First-principles data

HfSn2S4Se2 (space group C2/m, no. 12) by BEEF-vdW → volume 26.5 Å3/atom
Ta4W4Mo3 (space group C2/m, no. 12) by EAM (force field) → volume 16.5 Å3/atom
LiCrSe2 (space group R-3m) by r²SCAN+rVV10 → volume 18.3 Å3/atom
CsRbI2Cl12 (space group R-3m, no. 166) by SCAN → volume 31.1 Å3/atom